## cubic ordered InAs0.25P0.75 (P-43m), Ti in an interstitial position (Ti_i), an ordered alloy
r2SCAN+rVV10 results
nearest-neighbour distance d_NN of Ti (neighbour: P), charge +4: 2.42 angstrom
nearest-neighbour distance d_NN of Ti (neighbour: P), charge +3: 2.46 angstrom
nearest-neighbour distance d_NN of Ti (neighbour: P), charge +2: 2.49 angstrom
nearest-neighbour distance d_NN of Ti (neighbour: In), charge +1: 2.83 angstrom

## GaP, Ti on the Ga site (Ti_Ga)
DFT-HSE06 results
nearest-neighbour distance d_NN of Ti (neighbour: P), charge +1: 2.37 angstrom
displacement of Ti from the lattice site in charge state +1: 0.10 angstrom
nearest-neighbour distance d_NN of Ti (neighbour: P), charge 0: 2.40 angstrom
displacement of Ti from the lattice site in charge state 0: 0.09 angstrom
nearest-neighbour distance d_NN of Ti (neighbour: P), charge -1: 2.41 angstrom
displacement of Ti from the lattice site in charge state -1: 0.02 angstrom

## zinc-blende InP (F-43m), interstitial Ti
r2SCAN+rVV10 results
remark: this charge state isn't settled
nearest-neighbour distance d_NN of Ti (neighbour: P), charge +4: 2.42 angstrom